First-principles data

According to TASK on r2SCAN geometries, W-doped anatase TiO<sub>2</sub> (I41/amd) with 3.12% of the Ti sites substituted (9.1×10²⁰ cm⁻³) (periodic array of neutral dopants, at the undoped r2SCAN lattice, no spin-orbit coupling) (remark: not checked against measurements) has a W contribution to the conduction band minimum of 6.8 % and a difference in conduction band edge energy between spin channels (minority minus majority) of 0.037 eV.